Simulation summary

Task: estimate the PBE0-D3(BJ)//ωB97X-D3(BJ) result for the gas-phase DI channel e⁻ + CHF₂CF₂CHF₂ → 2e⁻ + CHF₂CF₂CHF⁺ + F (parent molecule: 1,1,2,2,3,3-hexafluoropropane).
Answer: minimum energy thermochemically required for the reaction at 0 K 14.06 eV

Q: What does harmonic transition-state theory on RPBE//rev-vdW-DF2 give for CH₂CH(CH₂)O(ads) → CH₂CH(CH)O(ads) + H(ads) on the Mo(111) surface?
A: The decadic logarithm of the forward rate coefficient in s⁻¹ at 200 °C is 3.5, the decadic logarithm of the forward rate coefficient in s⁻¹ at 300 °C is 5.1, the decadic logarithm of the forward rate coefficient in s⁻¹ at 400 °C is 6.2 and the log10 of the backward rate constant in site⁻¹ s⁻¹ at 300 °C and unit coverages is 4.4.

Q: What does r2SCAN ΔSCF on r2SCAN+rVV10 geometries give for a C atom (in C12H33N4Ti; bonded to 3 H and C; one of 4 alike) of reacted Ti(NEtMe)4 (turned into C12H33N4Ti (with H from the slab, on O)) on (101) surface of α-cristobalite SiO₂ with a single-silanol density of 4.9 nm⁻² (surface concentration Γ = 0.61 nm⁻²) (remark: not checked against measurements; other products may be lower)?
A: The core-level C 1s binding-energy shift (relative to C bonded to 3 H and C in gaseous Ti(NEtMe)4) is 0.12 eV, the initial-state part of the C 1s shift (relative to C bonded to 3 H and C in gaseous Ti(NEtMe)4) is 0.60 eV and the final-state (screening) part of the C 1s shift (relative to C bonded to 3 H and C in gaseous Ti(NEtMe)4) is -0.48 eV.

Task: estimate the r2SCAN+rVV10 result for the reaction O-H* + HfCp(NMe2)3 → O-Hf(C5H5)(NMe2)2* + HNMe2 (first ligand exchange) on hydroxylated monoclinic ZrO2(001), with 7.5 bridging OH per nm² (cell area 1.07 nm²).
Answer: ΔE_ZPE of reaction, separated products minus separated reactants 0.00 eV